Simulation summary

Formula	Space group	Case	Functional	Mean atomic volume [Å³ per atom]
MgP₂O₆	P3̄1m	-	SevenNet-0 (machine-learned potential)	8.6
Y₁₀PN	P2/m	+2% (001) biaxial strain	hybrid DFT (HSE06)	30.3
AgAuS₂	C2/m	uniaxial strain ε = +1% along [100]	HSE06+D3(BJ)	19.8
CaHf₂Ir₂	I4/mmm	-	DFT (r2SCAN)	21.9